DFT results

Task: estimate the PBEsol on HSE06 geometries result for Pt on Al's site in wurtzite AlN [P63mc] (charge -2, spin 1/2, about C1 symmetry, nucleus: N with 4 Al at 1.88 to 1.91 Å, 3.21 Å from the atom with the most spin).
Answer: isotropic ¹⁴N hyperfine coupling a 6.86 MHz, axial ¹⁴N hyperfine coupling b (A∥ = a + 2b) 1.08 MHz and net spin on the atom (in its Voronoi cell) 0.024 electrons